DFT results

[r²SCAN] Mg5Cu4Ge (space group #150): magnetic moment = 0.00 μB/atom
[HSE06] Cu3Ga7Al4(NH3)4Te2Se16 (space group #5): computed least direct gap = 1.25 eV
[r²SCAN] SmIrSe3 (space group #62): density = 8.95 g/cm³, energy above competing phases = 40 meV/atom
[the study of adsorption in HSE06 (starting from r2SCAN+rVV10's structures)] MgAlSbTe (space group #156), (11-20) facet, slab: large: adsorption energy of H by HSE06 = 0.50 eV
[r²SCAN] Ba23PbSb8(BO3)8 (space group #156): magnetic moment = 0.00 μB/atom
[r²SCAN] Cr4ReB3 (space group I4/mcm): volume = 9.9 Å³/atom
[r2SCAN+rVV10] TaTe2I2 (space group #12), (11-2) facet: surface energy = 0.17 J/m2
[r2SCAN+rVV10] RbCaAl3Si5O16 (space group #143): magnetic moment = 0.00 μB/atom